DFT-PBEsol run on SnWO5 (Pm), +1.5% equibiaxial strain in (001) finished: longest Sn–X distance (X = first-shell neighbor) = 2.145 Å, lattice strain perpendicular to the (001) planes = -0.261 %